Simulation summary

Crystal; Space group; Functional; Remark; Result
Sc4ZrAu; P4/mmm; PET-OMat-S (machine-learned potential); -; "elastic modulus C44 40.54 GPa; polycrystalline Poisson's ratio ν (Hill average) 0.324; speed of sound (longitudinal, polycrystalline) 4.260 km/s; transverse sound velocity v_t of the polycrystalline aggregate 2.175 km/s; Debye temperature (elastic) 255.4 K"
Sc4AgNi2Hg; R-3m; PET-OMat-S (machine-learned potential); -; "elastic modulus C44 22.66 GPa; polycrystalline Poisson's ratio ν (Hill average) 0.375; speed of sound (longitudinal, polycrystalline) 4.246 km/s; transverse sound velocity v_t of the polycrystalline aggregate 1.899 km/s; Debye temperature (elastic) 241.1 K"
ordered Hf0.5Zr0.5IrCoPb; P-4m2; MACE-MPA-0 (machine-learned potential); -; "elastic modulus C44 59.21 GPa; polycrystalline Poisson's ratio ν (Hill average) 0.385; speed of sound (longitudinal, polycrystalline) 4.032 km/s; transverse sound velocity v_t of the polycrystalline aggregate 1.743 km/s; Debye temperature (elastic) 226.8 K"
AgCd5; I4/mcm; PET-MAD-S 1.6 (machine-learned potential); doubtful: the cell is unstable against strain in DFT; "elastic modulus C44 13.45 GPa; polycrystalline Poisson's ratio ν (Hill average) 0.420"